First-principles data

an O vacancy with added N near the interface of amorphous Al2O3 on amorphous InGaZnO4, 1.4 Å into the amorphous Al2O3 from interface 2; HSE06 (remark: one site in one model; a metastable level; the glass itself may hold the carrier; includes a wider rearrangement of the stack; this method missed its lab check); (+3/+2) charge transition level above the a-InGaZnO4 VBM: 1.91 eV
interstitial oxygen near the interface between amorphous SiO2 and the underlying amorphous InGaZnO4, 6.2 Å from interface 2 on the amorphous InGaZnO4 side, bonds to 1 In, 1 O, 1 Zn in charge state +2 and to 2 Ga, 1 In, 1 Zn in charge state -2; r2SCAN (remark: one site in one model; a metastable level in HSE06; the glass itself may hold the carrier; not converged with the cell's size; an unsure charge correction; the same calculation in HSE06 missed its lab check); (+2/+1) charge transition level above the a-InGaZnO4 VBM: 0.42 eV
interstitial H near the interface of amorphous HfO2 on amorphous InGaZnO4, 0.5 Å into the amorphous HfO2 from interface 1, bonded to 1 O at charge +1, bonded to 1 In + 1 Zn at charge -1; TASK (remark: one site in one model; one charge is only metastable; the same calculation in HSE06 missed its lab check); (+1/-1) charge transition level above the a-InGaZnO4 VBM: 3.01 eV